Calculated properties

* In2PAs (R-3m): PET-OMat-S+D3(BJ) (machine-learned potential) C44 23.40 GPa, ν_VRH 0.289, empirically predicted hardness H_V 3.947 GPa, longitudinal sound velocity v_l (polycrystalline) 4.158 km s⁻¹, polycrystalline transverse sound velocity 2.266 km s⁻¹, Debye temperature (elastic) 249.7 K
* Co-In-Sn compound CoInSn (F-43m): r2SCAN meta-GGA C44 43.47 GPa, ν_VRH 0.305, longitudinal sound velocity v_l (polycrystalline) 4.476 km s⁻¹, polycrystalline transverse sound velocity 2.369 km s⁻¹, Debye temperature (elastic) 294.1 K
* In3Al4AsBi6 (R3m): WC (remark: doubtful: it includes the strain energy of another functional's geometry) formation energy 0.06 eV/atom
* Mo-Ir-Pt compound Mo12IrPt3 (Fm-3): rMS-RPBEl computed bandgap 0.00 eV
* scandium chromium gold carbide (Sc2CrAuC) (Cmmm), 120° magnetic spiral: WC (remark: doubtful) ΔE relative to the FM-initialised state 29.90 meV per Cr atom
* Zr2Ru3NiSi2Ge (Amm2): r2SCAN meta-GGA atomic volume 15.1 Å3/atom
* cobalt nickel silicide (Co2Ni3Si10) (Immm), (001) biaxial strain, ε = +2.4%: DFT (PBEsol) atomic volume 13.1 Å3/atom
* hafnium niobium carbide (Hf4NbC4) (I4/m): DFT (PBEsol) atomic volume 13.2 Å3/atom
* ZrNH (P4/nmm): DFT (PBEsol) energy relative to the ordered F-43m structure 175.2 meV atom⁻¹
* WNi3 (P63/mmc): MEAM (force field) atomic volume 11.8 Å3/atom
* Cs3ScF6 (Fm-3m): MVS median energy of optical transitions 14.47 eV
* AgAuB2S4 (I-4): vdW-DF-cx hole effective mass m_h* harmonically averaged over directions 0.743 m_e
* Cs2ThI6 (Fm-3m): MACE-MPA-0 (machine-learned potential) (remark: without LO-TO splitting) ω_max(Γ) 142 cm^-1
* magnesium nickel silicide (Mg2Ni2Si3) (C2/m), ε_[100] = +1%, uniaxial: DFT (PBEsol) atomic volume 14.0 Å3/atom
* strontium tantalum oxide (Sr2TaO4) (I4/mmm): SCAN+rVV10 formation energy -3.14 eV/atom
* CO2 (carbon dioxide) (Pa-3): r2SCAN meta-GGA (remark: doubtful: it includes the strain energy of another functional's geometry) energy per atom referenced to the P42/mnm structure -8.76 meV atom⁻¹
* Pb2MnWO6 (lead manganese tungstate) (C2/m): DFT (PBEsol) formation energy -1.68 eV/atom
* Al2Se3 (aluminum selenide) (Pna21), ε_[100] = +1.6%, uniaxial: SCAN computed smallest direct gap 1.452 eV [expt.: unstrained Al2Se3 (wurtzite, P63mc): band gap = 3.1 eV (298 K)]
* Pb2SeBr2 (R-3m), ε_[1-100] = -1.2%, uniaxial: HSE06 hybrid DFT computed bandgap 2.03 eV
* CaO2 (calcium peroxide) (Pna21): HSE06 hybrid DFT atomic volume 12.6 Å3/atom
* Pd-Co-Al compound Pd6CoAl2 (Fmmm), (001) biaxial strain, ε = +1%: DFT (PBEsol) atomic volume 14.0 Å3/atom
* Co2Pd6Ni (Fmmm): PET-OMat-S (machine-learned potential) formation energy -0.01 eV/atom
* silver aluminum titanium telluride (AgAlTiTe4) (I-4): MACE-MPA-0 (machine-learned potential) formation energy -0.39 eV/atom
* stannite-type Cu2HgSnSe4, (001) biaxial strain, ε = +1.2%: r2SCAN meta-GGA cell length a 5.938 angstrom, c-axis lattice parameter 11.30 angstrom, density 6.354 g cm⁻³, average nearest-neighbor distance 2.482 angstrom, shortest bond length from Hg to its first coordination sphere 2.699 angstrom, maximum distance from Hg to its first-shell neighbors 2.699 angstrom [expt.: unstrained Cu2HgSnSe4 (tetragonal, I-42m): a = 5.825 Å, density = 6.47 g/cm³ (experimental density)]